1. rhombohedral Mg2Cd2S3Te in R3m, no. 160, (11-20) surface plane, t_film = 4.2 Å: r2SCAN ionization potential 6.22 eV
2. monoclinic Cd2Zn3S5 in C2, no. 5, (100) surface plane, t_film = 17.6 Å: r2SCAN+SOC ionization potential 5.84 eV
3. tetragonal In4GaP5 in I-4m2, no. 119, (100) surface plane, t_film = 4.1 Å: PBEsol ionization potential 5.36 eV
4. trigonal Ba2SnTe3 in P-3m1, no. 164, (11-20) surface plane, t_film = 11.9 Å: PBEsol ionization potential 3.76 eV
5. rhombohedral HgGa4As4S in R3m, no. 160, (11-20) surface plane, t_film = 8.0 Å: HLE17 ionization potential 6.49 eV
6. rhombohedral Cu2SnCl6 in R3, no. 146, two-dimensional structure, 4L: HSE06+D3 (remark: doubtful) ionization potential 6.83 eV
7. wurtzite-derived Mg2SbN3 in Cmc21, no. 36, (110) surface plane, t_film = 15.4 Å: PBEsol ionization potential 5.51 eV
8. rhombohedral LaAuO in R-3m, no. 166, (11-20) surface plane, t_film = 10.1 Å: r2SCAN+D3(BJ)-ATM ionization potential 3.69 eV